{"formula": "surface reaction PF₃* → PF₂* + F* on the Si-terminated PtSi(011) surface (axes b < a < c)", "xc": "r2SCAN+rVV10//rev-vdW-DF2", "remark": "the same calculation in rev-vdW-DF2 missed its lab check", "activation barrier from the adsorbed reactant [eV]": 0.92, "energy of the transition state relative to the gas-phase reactant [eV]": 0.21}
{"formula": "isolated Rh adatom on Rh(111) with 0.25 ML O", "xc": "GGA-PBEsol", "remark": "not checked against measurements; the added element's arrangement is assumed", "hopping diffusion barrier in the easiest direction [eV]": 0.395}
{"formula": "TiSi₂ (titanium disilicide)", "sg": "Fddd", "case": "off-center P on Ti's site, a < b < c", "xc": "r²SCAN", "remark": "not checked against measurements", "formation energy relative to that of P's most stable site (extreme Ti-rich limit, where a native defect costs no energy) [eV]": 5.86, "formation energy relative to that of P's most stable site (extreme Si-rich limit, where a native defect costs no energy) [eV]": 0.38, "formation energy relative to that of P's most stable site (chemical potentials midway between their two extremes) [eV]": 3.12}
{"formula": "product complex of the gas-phase silylation Rh(hfac)(CO)2 + SiH4 → Rh(SiH3)(CO)2 + Hhfac", "case": "singlet; Hhfac: hexafluoroacetylacetone (enol), hfac: hexafluoroacetylacetonate", "xc": "ωB97X-D3(BJ)", "entropy at 298 K and 1 bar relative to the separated reactants [J/(mol K)]": -131.3, "total Hirshfeld charge on the first reactant's atoms [e]": -0.06}
{"formula": "H-terminated Si(100)-(2×1), one H per dimer atom", "case": "etch step (*Si)Si(OH)3 + H2O2(g) → *Si(OH) + Si(OH)4(g) (H2O2 breaking the last Si-Si back bond; once the site has reacted with 2 H2O), surface area of 1.18 nm² per cell", "xc": "ωB97M-V//r2SCAN+rVV10 with a CCSD(T) cluster correction", "remark": "r2SCAN+rVV10 missed its lab check on barriers; a lower path may exist", "activation barrier (from the adsorbed state) [eV]": 1.10, "transition-state energy (relative to the separated reactants) [eV]": 0.64, "reverse barrier (from the adsorbed products) [eV]": 6.52}
{"formula": "Mg-doped layered hexagonal ZnO (50% of cation sites, layers held flat)", "case": "epitaxial constraint: wurtzite-phase (0001), biaxial strain +3%, single quasirandom configuration, Zn₂₄Mg₂₄O₄₈", "xc": "HSE06 on r2SCAN+rVV10 geometries", "remark": "this method missed its lab check", "computed band gap (counting any defect levels) [eV]": 3.8}
{"formula": "amorphous HfO2 with 6.7 OH per nm²", "case": "N atom (bonded to 2 C and Hf, and to Hf of the surface) of intact adsorbed HfCp(NMe2)3, coverage 0.84 per nm²", "xc": "PBEsol ΔSCF on r2SCAN+rVV10 geometries", "remark": "not checked against measurements; one small patch, and a learned potential made the glass; at best metastable, as a reacted form is lower; a bond of the surface opens", "core-level N 1s binding-energy shift (relative to N bonded to 2 C and Hf in gaseous HfCp(NMe2)3) [eV]": -0.32}
{"formula": "NH on 1 ML fcc-site H preadsorbed on Ru(0001)", "case": "molecular adsorbate, areal density 0.99 nm⁻²", "xc": "RPBE", "remark": "at best metastable, as a reacted form is lower in r2SCAN+rVV10; a bond of the surface opens", "shortest bond from adsorbate N to surface Ru [Å]": 2.01}
{"formula": "gas-phase dissociative ionization e⁻ + SiH3(OtBu) → SiH2(OtBu) + H⁺ + 2 e⁻", "xc": "ωB97M-V//ωB97X-D3(BJ)", "remark": "not checked against measurements", "thermochemical threshold energy at 0 K [eV]": 17.39}
{"formula": "BBB adsorbed on the Mo (110) facet", "xc": "r2SCAN+rVV10//rev-vdW-DF2", "remark": "the same calculation in rev-vdW-DF2 missed its lab check", "formation energy (against BH3(g) and H2(g)) [eV]": -4.10}
{"formula": "gas-phase dissociation InMe3(NMe3) → InMe3 + NMe3", "xc": "r2SCAN-D4//ωB97X-D3(BJ)", "remark": "not checked against measurements", "bond dissociation energy at 0 K [eV]": 0.82}
{"formula": "amorphous In-Ga-Zn oxide (In:Ga:Zn = 5:1:6)", "case": "In atom (neighbours O at 2.08, 2.10, 2.12, 2.17 and 2.18 Å; nearest metal In at 3.09 Å; 4.69 Å from the defect) at an O vacancy (charge +1; the missing O was bonded to 4 Zn; nearest metals Zn at 1.8 Å, Zn at 1.8 Å, Zn at 1.9 Å, Zn at 2.1 Å and Ga at 3.4 Å)", "xc": "LAK on r2SCAN geometries", "remark": "a learned potential made the glass; it may ionize in a larger cell; this form is never the stable one in HSE06", "net s spin on the atom (in its PAW sphere) [electrons]": 0.004, "net p spin on the atom (in its PAW sphere) [electrons]": 0.003, "net d spin on the atom (in its PAW sphere) [electrons]": 0.001}
{"formula": "O3 adsorbed on Cu(111)", "xc": "rev-vdW-DF2", "remark": "some starts fell apart, so it may be short-lived", "shortest bond from adsorbate O to surface Cu [Å]": 1.96, "O-O bond length within the adsorbate [Å]": 1.44}
{"formula": "antiparallel (AP) bilayer PtSe₂ at 50% of the sliding displacement from AbC/AcB to AbC/BaC", "case": "out-of-plane pressure of 1 GPa, stacking labeled bottom to top, anions in uppercase", "xc": "HSE06-D3(BJ) on r2SCAN+rVV10 geometries", "remark": "not checked against measurements; sensitive to the layer spacing, which this method didn't relax", "energy (enthalpy) relative to AbC AcB stacking [meV per unit cell]": 55.51}
{"formula": "Zr(NEtMe)4 adsorbed on fluorinated β-Ga2O3(010), with 2.9 terminal F and 8.7 bridging F per nm²", "case": "molecular adsorbate, areal density 0.49 nm⁻²", "xc": "rev-vdW-DF2//r2SCAN+rVV10", "remark": "not checked against measurements; the surface is metastable, as it has a lower form; a bond of the surface opens", "adsorption energy (negative if bound) [eV]": -3.02}
{"formula": "free pair of neutral manganese and xenon atoms", "case": "lowest electronic state found, classical scattering, repulsive part of the potential, Xe projectile on a stationary Mn target, lab-frame energy", "xc": "scalar-relativistic r2SCAN", "remark": "not checked against measurements", "nuclear stopping cross section (at 339 eV) [eV Å²]": 655, "nuclear stopping cross section (at 1017 eV) [eV Å²]": 1210, "nuclear stopping cross section (at 3390 eV) [eV Å²]": 2120, "nuclear stopping cross section (at 10170 eV) [eV Å²]": 3340}
{"formula": "Cl occupying the oxygen site in a-InGaZnO₄", "case": "at an O site originally bonded to In at 2.06 Å, Zn at 2.16 Å, In at 2.21 Å, In at 2.24 Å, Fermi level at the conduction band minimum, against ½Cl2 and ½O2", "xc": "r²SCAN", "remark": "a learned potential made the glass; not checked against measurements; one site in one model; includes a lasting rearrangement of the glass", "formation energy (charge +1) [eV]": 1.58}
{"formula": "SiO₂/Si(110) (model 2)", "case": "O atom (bonded to 1 Si at 1.53 Å; 0.0 Å from the defect's centre; 3.6 Å into the amorphous SiO2 from the interface) at an O dangling bond (backed by one Si) (charge -1; 3.6 Å into the amorphous SiO2 from the interface) in a stack", "xc": "PBEsol ΔSCF on HSE06 geometries", "remark": "atoms' shifts narrowly missed their lab check; one small model of the interface", "core-level O 1s binding-energy shift (relative to the same atom without the defect) [eV]": -4.83, "initial-state part of the O 1s shift (relative to the same atom without the defect) [eV]": -3.89, "final-state (screening) part of the O 1s shift (relative to the same atom without the defect) [eV]": -0.94}
{"formula": "Mo(110) (bare) versus β-phase Si₃N₄(0001) terminated by OH at 6.0 per nm² and NH at 6.0 per nm²", "case": "initial uptake of MoCl5 with no inhibitor, 10 Pa precursor partial pressure", "xc": "transition-state theory on r2SCAN+rVV10 (no better than guessing on published processes)", "remark": "this method missed its lab check on sticking probabilities; first steps on ideal surfaces, not a film's selectivity; the limits are for a further step that takes 1 s or no time; the slab has a lower form; this approach missed its lab check on selectivity; uptake on Mo(110) may be too high; uptake on hydroxylated Si3N4 may be too high", "lower limit of log10 of the uptake rate on Mo(110) over that on hydroxylated Si3N4 (250 °C)": 0.0, "upper limit of log10 of the uptake rate on Mo(110) over that on hydroxylated Si3N4 (250 °C)": 4.8}
{"formula": "bare wurtzite ZnO(10-10)", "case": "ordered monolayer of the thiol C12H26S (R-SH → RS* + H*, R = dodecyl, H* on a surface anion), surface density 4.47 molecules per nm², 3 in each cell", "xc": "rev-vdW-DF2", "remark": "this kind of calculation missed its lab check", "monolayer thickness (from the uncoated surface's top atom to the molecules', not counting H) [Å]": 13.8}
{"formula": "gas-phase dissociative electron attachment e⁻ + tBuNH2 → tBu⁻ + NH2", "case": "parent molecule: tert-butylamine", "xc": "r2SCAN-D4//ωB97X-D3(BJ)", "remark": "not checked against measurements", "thermochemical threshold energy at 0 K [eV]": 3.42}
{"formula": "free pair of neutral iron and bromine atoms", "case": "lowest-lying state found, classical elastic scattering, repulsive part of the interaction, vs. relative kinetic energy", "xc": "scalar-relativistic Hartree-Fock", "remark": "not checked against measurements", "momentum-transfer cross section (at 100 eV) [Å²]": 3.89, "momentum-transfer cross section (at 300 eV) [Å²]": 2.39, "momentum-transfer cross section (at 1000 eV) [Å²]": 1.27, "momentum-transfer cross section (at 3000 eV) [Å²]": 0.635}
{"formula": "(0001)-oriented β-Si₃N₄ with 6.0 NH₂ and 6.0 NH surface species per nm²", "case": "band of the twist of NH2 bonded to two Si (mixed with the Mo-N stretch of N bonded to Mo and Si; the higher in wavenumber of 2 such; one mode per cell) at the reacting site after the step N-H* + MoF6 → N-MoF5* + HF, in-plane cell area of 1.5 nm²", "xc": "GGA-PBEsol", "remark": "not checked against measurements; the product may have lower forms; rough, from few k-points", "infrared intensity (per cell, summed over both in-plane directions) [km/mol]": 120}
{"formula": "a-HfO₂/a-InGa₃Zn₂O₈ stack", "case": "O atom (bonded to 1 H at 0.97 Å, 1 Ga at 1.84 Å and 1 In at 2.19 Å; bonded to the added H; 2.3 Å into the amorphous InGa3Zn2O8 from the interface) at C on O's site with added H (charge +4; spin moment 1 μB; 1.0 Å into the amorphous InGa3Zn2O8 from the interface) in a stack", "xc": "HSE06 ΔSCF", "remark": "atoms' shifts narrowly missed their lab check; one small model of the interface; the mean of any spin-split line; includes a wider rearrangement of the stack; atoms move off their sites; a lower structure may be missing", "core-level O 1s binding-energy shift (relative to the mean line inside the amorphous InGa3Zn2O8 without the defect) [eV]": 2.30}